Si(110) with an overlayer of SiO2 (model 2), Si atom (bonded to 4 O at 1.53 to 1.69 Å; 1.5 Å from the defect's centre; 3.0 Å into the amorphous SiO2 from the interface) at an O dangling bond (backed by one Si) (charge -1; 3.6 Å into the amorphous SiO2 from the interface) in a stack | PBEsol ΔSCF on HSE06 geometries (remark: atoms' shifts narrowly missed their lab check; one small model of the interface; the frozen core made Si's shifts 12% too large in test molecules) | Si 2p core-level shift relative to the same atom in the defect-free structure: -2.33 eV | initial-state part of the defect-induced Si 2p BE shift (same atom, with vs. without the defect): -2.25 eV | final-state component of the Si 2p CLS vs. the same atom in the defect-free cell: -0.08 eV